Computed values

## GeSi2O6 (C2)
RPBE results
m_e*: 0.60 m0

## AlB4N3As2 (Cm)
DFT-LDA results
remark: doubtful
m_e*: 0.55 m0